Computed values

Formula; Symmetry; Functional; Result
Y4Cu2AuSb8; I-42m; r²SCAN; bulk over shear modulus 3.09
Ba3NiO4; R-3; r2SCAN+U; "bulk over shear modulus 2.24; longitudinal sound speed 4.53 km/s; transverse sound speed 2.40 km/s; mean sound speed 2.68 km/s; Debye temperature 301 K; minimum lattice thermal conductivity 0.74 W/(m K)"
La4Rh7P6 (lanthanum rhodium phosphide); Im-3m, cubic; r²SCAN; bulk over shear modulus 3.25
LaPdZnGe2 (lanthanum palladium zinc germanide); I-4m2, tetragonal; r²SCAN; bulk over shear modulus 2.42
La2Pt3InGe4 (lanthanum platinum indium germanide); P-4m2, tetragonal; r²SCAN; "bulk over shear modulus 3.76; transverse sound speed 1.73 km/s"
ordered FeGa0.5Al0.5; P4/mmm, tetragonal; r²SCAN; "bulk over shear modulus 1.73; longitudinal sound speed 6.10 km/s; transverse sound speed 3.49 km/s; mean sound speed 3.88 km/s; Debye temperature 493 K"
CaIn(PO4)2; C2/m, monoclinic; r²SCAN; bulk over shear modulus 1.95
Co3TeO8; C2/m, monoclinic; r2SCAN+U+rVV10; "bulk over shear modulus 1.48; longitudinal sound speed 5.31 km/s; transverse sound speed 3.16 km/s; mean sound speed 3.50 km/s; Debye temperature 475 K; minimum lattice thermal conductivity 1.3 W/(m K)"